[rev-vdW-DF2] adsorbate-free Rh(111), band of the W-Cl stretch of Cl bonded to W (one mode per cell) at the reacting site after the step WCl5 → WCl4* + Cl*, supercell cross-section 1.0 nm² (remark: the product may have lower forms): ⟨d⟩ of the stretching bonds = 2.291 Å
[PBEsol on r2SCAN+rVV10 geometries] freestanding ZrO₂ membrane with (111) faces and 6 cation layers, derived from the polar oIII polymorph (Pca2_1), P ∥ c, 1 OH⁻ (positive face) and 1 H⁺ (negative face) per 46 Å² cell, with 2 Gd in place of Zr and 1 missing O, dopants in the midplane layers (remark: not checked against measurements; the doped film is only metastable; sensitive to the arrangement of H; its sign can depend on which middle layer the dopants took): ΔE_vac(doped) − ΔE_vac(undoped) with ΔE_vac taken as positive minus negative polar face = 0.52 eV
[RPBE//r2SCAN+rVV10] a-SiO₂ surface with OH coverage of 4.1 nm⁻², etch step (*O)3SiF + ClF3(g) → (*O)2SiF2 + *OClF2 (ClF3 breaking the Si-O back bond), Si site, starting coordination 1 F (1.59 Å) + 3 O (1.60, 1.61, 1.63 Å), rupture of the 1.63 Å bond, lateral cell area 1.45 nm² (remark: not checked against measurements; one patch of a glass that a learned potential made; one site of one small amorphous model; the reference surface relaxed to a lower form; the surface is metastable, as it has a lower form): reaction energy E_rxn of product formation at the best site located, referenced to infinitely separated reactants = -1.41 eV
[RPBE//rev-vdW-DF2] the reaction O3* → O2* + O* on Ni(111) (remark: it probably has a faster way to split; no saddle, as the path falls straight to the products; further bonds break past the saddle): apparent activation energy along the proposed path, relative to the reactant in the gas phase = -1.99 eV
[rev-vdW-DF2] an adatom of O on free-standing monolayer SnO (remark: at one charge the adatom has sunk in, nearly as a split interstitial; such values missed their lab check): (0/-2) thermodynamic transition level above the valence band edge = 2.07 eV, (0/-2) thermodynamic transition level below the conduction band edge = 0.98 eV, vacuum-referenced (0/-2) charge transition level = -3.51 eV
[r2SCAN with HSE06 band edges] Y₃Al₅O₁₂ garnet, Fe_Y, atoms exchanged with reservoirs of the pure elements (remark: not checked against measurements): energy of defect formation with the Fermi level at the gap centre = 7.21 eV, defect charge state q (E_F at midgap) = 0.00 e
[LAK on r2SCAN geometries] amorphous In-Ga-Zn oxide (In:Ga:Zn = 1:4:1), O atom (bonded to 2 In and 1 Ga; 2.75 Å from the defect) at an O vacancy (charge 0; the missing O was bonded to 3 Ga; nearest metals Ga at 1.2 Å, Ga at 1.7 Å, Ga at 3.0 Å, Zn at 3.1 Å and Ga at 3.5 Å) (remark: such values missed their lab check; a learned potential made the glass): ¹⁷O QCC (C_Q) = 5.22 MHz
[r2SCAN+rVV10] I-covered Al(110) at a coverage of 6.7 I atoms/nm², starting from the clean surface, 0.90 nm^2 surface supercell: mean net atomic charge (Bader) of added I with 2 Al neighbours = -0.72 e, mean I-Al bond length for added I bonded to 2 Al = 2.731 Å
[r2SCAN+rVV10] antipolar Pbca-ZrO₂ with 6.25% of the host cations replaced by indium and 1.56% of the oxygen sites left vacant to compensate, in-plane cell vectors of the polar phase's (111) plane scaled by -2% biaxial strain, own orientation of lowest energy, one special quasi-random Zr₃₀In₂O₆₃ cell: cell volume normalized per cation site = 33.13 Å^3, (σ_xx + σ_yy)/2 with z along the plane normal, tensile positive = -7.2 GPa
[HSE06] O-site vacancy in amorphous quaternary In–W–Zn–O, In:W:Zn = 3:1:2, site average, E_F at the conduction-band edge, referenced to ½O₂ (remark: a learned potential made the glass; not checked against measurements; single trapped electrons weren't searched, and may be lower in hybrids): E_f (q = +2) = 3.78 eV
[LAK on r2SCAN geometries] amorphous oxide with a metal composition of In:Ga:Zn = 2:1:2, Zn atom (bonded to 4 O at 1.87 to 2.23 Å), defect-free, melt-quenched sample 5 (remark: such values missed their lab check; a learned potential made the glass): QCC C_Q for Zn-67 = 32.0 MHz
[r2SCAN on r2SCAN+rVV10 geometries] hydroxylated monoclinic HfO₂(1̄11) surface (2.3 terminal OH/nm², 2.3 bridging OH/nm²), surface Hf atom (bonded to 6 O, and to Cl of the adsorbate; 1.6 Å below the adsorbate-free surface's top heavy atom; one of 2 alike) beside intact adsorbed AlMeCl2, areal coverage of 0.76 per square nanometer (remark: a bond of the surface opens): ground-state Bader charge of Hf = 2.64 e, Bader atomic charge q(Hf) in the core-hole final state, hole charge counted = 2.77 e, spread of the Hf 4f7/2 initial-state shifts across like atoms (highest minus lowest) = 0.22 eV
[r2SCAN] amorphous InGaZnO4 (cooled at 3 K/ps), In atom (neighbours O at 2.05, 2.12, 2.18, 2.19 and 2.22 Å; nearest metal Zn at 3.06 Å; 4.6 Å from the defect) at an O vacancy with one H 2.5 Å away (charge 0; as H on metal; the missing O was bonded to 3 In; the metals nearest to the vacant site are In at 2.1 Å, In at 2.1 Å, In at 2.2 Å, Zn at 2.9 Å and Ga at 3.5 Å) (remark: not checked against measurements; a learned potential made the glass; it may ionize in a larger cell; this method's Ga and In couplings were 30 to 70% too small in two measured radicals; the isotropic part lacks core polarization; this form is never the stable one in HSE06): ¹¹⁵In Fermi contact hyperfine coupling = 183 MHz, ¹¹⁵In A-tensor principal value (smallest by absolute value) = 179 MHz, intermediate-magnitude principal value of the ¹¹⁵In hyperfine tensor = 179 MHz, ¹¹⁵In A-tensor principal value (largest by absolute value) = 191 MHz
[r2SCAN] F grain-boundary diffusion in the (101̄1)[12̄10] symmetric tilt GB of HCP Ru (remark: this method missed its lab check): segregation energy relative to the most stable site in bulk Ru (negative = favourable) = -0.73 eV
[PBEsol on r2SCAN geometries] Ge(100)-(2×1) in the aligned arrangement of OH and H, one of each per dimer, the OH all on the same side of the row, recoil ejection of GeH from the surface, whole GeH group kicked along the outward surface normal, 3 Ge–Ge bonds to the surface, group's Ge atom 2.12 Å below the topmost atom, 1.28 nm² cell, 0 K (remark: the same calculation in r2SCAN missed its lab check on differences between elements' cohesive energies): rigid separation energy of neutral GeH from the surface (no atoms relaxed) = 5.56 eV
[ωB97M-V//ωB97X-D3(BJ)] product complex of the gas-phase protolysis Ti(N(CH3)2)3Cp + N2H4 → Ti(N(CH3)2)2(NH2NH)Cp + HN(CH3)2, 2S+1 = 1 (remark: not checked against measurements): H − H(separated reactants) at 298 K = -48.8 kJ/mol
[RPBE//rev-vdW-DF2] reaction Hf(CH3O)(MeCp)2(CH2)* → Hf(CH3O)(MeCp)2* + CH2* on Si-terminated HfSi(210) (axes b < c < a) (remark: this method puts whole depositions too far uphill): ΔE_rxn (species adsorbed separately) = -0.06 eV
[r2SCAN] amorphous indium-gallium oxide (1:5 In:Ga), O atom (bonded to 1 In and 2 Ga; 2.96 Å from the defect) at interstitial H (charge -1; as H on metal; nearest metals Ga at 1.6 Å, Ga at 2.1 Å, In at 2.9 Å, Ga at 3.0 Å and Ga at 3.0 Å) (remark: not checked against measurements; a learned potential made the glass; usually not the lowest form at this charge; without the cell's charged background, about 0.2 eV higher per unit of positive charge; with the core hole its sign may differ): O 1s binding energy shift in the initial-state approximation, relative to the O mean in the pristine film = -0.21 eV, defect-induced initial-state shift in the O 1s binding energy of the same atom = 0.06 eV
[HSE06] ordered Mg₀.₅Zn₀.₅O (space group Pmc2₁), Re_Mg, alloy with ordered site occupancies: zero-phonon line for hole capture in charge state +2 = 2.05 eV, lattice relaxation energy for hole capture by the +2 charge state = 1.01 eV, mean energy of the phonons coupled to hole capture by a centre of charge +2 = 71 meV, lower-bound estimate of the Huang–Rhys parameter S for hole trapping in charge state +2 = 14.2, classical nonradiative hole-trapping barrier (defect charge +2 before capture) = 0.27 eV, emission peak energy for radiative hole capture in charge state +2 = 1.04 eV
[RPBE//rev-vdW-DF2] the reaction 1/2 [Cu(iPr-amd)]2(g) + 7/6 AlI3(g) → Cu(s) + 7/6 AlI(g) + CH3CH(CH3)NCHCH3(g) + 2/3 CH2CCH2(g) + HCN(g) + 7/3 HI(g), iPr-amd: N,N'-diisopropylacetamidinate (remark: this method missed its lab check, putting depositions too far uphill): electronic reaction energy ΔE_r = 6.16 eV, reaction Gibbs energy at 200 °C with all gaseous species at partial pressures of 1 bar = 2.17 eV, reaction Gibbs energy at 300 °C with all gaseous species at partial pressures of 1 bar = 1.45 eV, reaction Gibbs energy at 400 °C with all gaseous species at partial pressures of 1 bar = 0.74 eV
[DD-RSH-CAM] rutile MgF₂, Feᵢ (remark: a lower state may be missing; this method missed its lab check): highest thermodynamically stable charge state = 3 e
[PBEsol on r2SCAN+rVV10 geometries] a free-standing (110) film of 6 cation layers cut from rutile (P42/mnm) GeO2, 2×1 cell, bare, doped with 2 N for O and 1 O vacancy per 36 Å² cell, dopants in the outermost cation layer (remark: not checked against measurements): solution energy with NH₃ consumed and H₂O released = 1.431 eV per N, Δ(E_vac,near − E_vac,far) on doping (faces near to and far from the dopants) = -0.28 eV
[LAK on r2SCAN geometries] amorphous indium-zinc oxide (5:1 In:Zn), O atom (bonded to 3 In and 2 Zn at 2.09 to 2.61 Å), defect-free, melt-quenched sample 3 (remark: such values missed their lab check; a learned potential made the glass): ¹⁷O QCC (C_Q) = 1.89 MHz
[r2SCAN+rVV10] single B atom adsorbed on Mo(211) (remark: the slab's magnetism may be an artefact): d_TS(ad–Mo), shortest, lowest-barrier hop = 2.14 Å, transition-state height above the clean surface's topmost atom, for the lowest-barrier hop = 0.84 Å, net Bader charge at the saddle point of the lowest-energy hopping path = -0.70 e, abs(m_s) of the adatom from Hirshfeld partitioning, saddle point of the lowest-barrier hop = 0.00 μ_B
[r2SCAN on HSE06 geometries] zinc-blende GaAs, Hᵢ–S_As, charge +1, spin 1/2, about C3v symmetry, nucleus: As with 4 Ga at 2.42 to 2.46 Å, 3.64 Å from the atom with the most spin, mean of 3 alike (remark: this charge is never the stable one; the isotropic part lacks core polarization; in a test radical the isotropic part was over 25% off the all-electron value): isotropic part of the ⁷⁵As hyperfine interaction = 11.7 MHz, b(⁷⁵As) (anisotropic hf term, A∥ = a + 2b) = 0.78 MHz
[vdW-DF2] RuCp2 adsorbate on the bare Pd(111) surface, molecularly adsorbed at 0.95 per nm² (remark: the same calculation in r2SCAN+rVV10 missed its lab check; partly dissociated, with a bond stretched by over 18%): binding energy to the surface (negative if bound) = -0.29 eV
[ωB97M-V/SMD//B3LYP-D4] aqueous cleavage of the Si-Ge bond of Si(OH)2-Ge on an edge of a ten-atom cage cut from silicon and capped with H, as on a (100) face, with Si elsewhere (a cluster model of SiGe) by OH⁻, 3 extra explicit H2O, [etchant] = 1 M, associative pathway (remark: this method missed its lab check): electronic energy of the product complex relative to the isolated reactants = -160.5 kJ/mol
[optB86b-vdW on r2SCAN geometries] ScAl (space group Pm3̄m), Fe_Al, chemical potentials bounded by the elemental phases or spontaneous vacancy formation, competing compounds not considered (remark: not checked against measurements): heat of solution of bulk iron at the Sc-rich limit = -0.47 eV, heat of solution of bulk iron at the Al-rich limit = 0.48 eV
[rev-vdW-DF2] subsurface Cl interstitial at the Si-terminated NbSi₂(101̄2) surface, 1.0 chlorine atoms per nm², in the most stable of the sites lying up to 2.15 Å under the surface (remark: this method missed its lab check on pure metals; a host atom moved far off its site; metastable, as a structure with a displaced host atom lies over 1 eV lower): Cl absorption energy relative to gas-phase HCl − ½ H₂ (negative = exothermic) = 5.08 eV
[r2SCAN] NbC (space group Fm-3m), N trapped at a vacancy of Nb, N next to 5 Nb, host C displaced off the lattice sites, including the vacancy's formation, N taken from N2 gas, removed Nb referred to the pure element (remark: not checked against measurements; the defect's cell may have distorted, which slightly raises its energy): energy of solution ΔE_sol (ZPE not included) = 4.53 eV, E_sol (with ZPE) = 4.53 eV
[PBEsol on r2SCAN geometries] TaSi₂ (space group P6₂22), Pd_Si (remark: not checked against measurements): dissolution energy of Pd with elemental bulk Pd and Si as reference states = 0.76 eV
[RPBE-D3//r2SCAN+rVV10] adsorption structure of B₂H₆ on bare, non-hydroxylated β-Si₃N₄(0001), molecularly adsorbed at 0.67 per nm² (remark: not checked against measurements; the surface is metastable, as it has a lower form; at best metastable, as a reacted form is lower in r2SCAN+rVV10): binding energy to the surface (negative if bound) = -0.72 eV